DFT results

According to r2SCAN+D4, HfS$_2$ (P6$_3$/mmc) has a net spin moment of 0.00 μB per atom.